Crystal & Space group & System & Theory & Remark & Result \\
\hline
surface-bound MoO(HCl)(NH) on (001)-oriented, Mo/N-terminated beta-phase Mo$_2$N & - & - & optB88-vdW//rev-vdW-DF2 & the same calculation in rev-vdW-DF2 missed its lab check; some starts fell apart, so it may be short-lived & ΔE$_f$ (vs. Mo(s), HCl(g), NH$_3$(g), H$_2$O(g), H$_2$(g)) -1.95 eV \\
PbS & Fm-3m & 1/2[1-10](111) slip & HSE06 on r2SCAN geometries & not checked against measurements; the crystal is soft or unstable, so it depends on the cell's height & γ$_{us}$ (normal and lateral relaxation) 320 mJ/m² \\
CH3C adsorbed on Si-terminated NiSi2(111) & - & - & optB88-vdW//rev-vdW-DF2 & the same calculation in rev-vdW-DF2 missed its lab check & formation energy ΔE$_f$ with respect to gaseous CH$_4$ and H$_2$ 2.45 eV \\
dissociation step *CH$_3$C(C)C(C)CH → *CH$_3$CC + *CHCC on the (10-11) facet of Ru & - & - & r2SCAN+rVV10//rev-vdW-DF2 & not checked against measurements & energy of reaction with all species adsorbed separately -0.44 eV \\